Calculated properties

## amorphous Si36O75H6 cell representing SiO2 with one OH per six silicon atoms, reaction Si-O + H2S → Si-SH + H-O of one molecule with one Si-O bond, a single typical 1.59 Å bond between the attacked Si (bound to 4 O) and the leaving O (bound to 2 Si, bond angle 172°)
transition-state theory on r2SCAN+rVV10 results
remark: not checked against measurements; the glass is a bond-switching model; the attacked bond doesn't fully break; no tunnelling or back reaction
log10 prefactor (s⁻¹, incl. ZPE term, 25 °C): 12.0
decadic logarithm of the rate coefficient in s⁻¹ for a molecule in the site neighbouring the bond at 400 °C: -2.8
log₁₀ of the pseudo-first-order rate constant per bond in s⁻¹, in equilibrium with gas at 1 bar and 400 °C: -13.2
log10 prefactor (s⁻¹, incl. ZPE term, 400 °C): 12.0
decadic logarithm of the rate coefficient in s⁻¹ for a molecule in the site neighbouring the bond at 900 °C: 3.5
log₁₀ of the pseudo-first-order rate constant per bond in s⁻¹, in equilibrium with gas at 1 bar and 900 °C: -5.6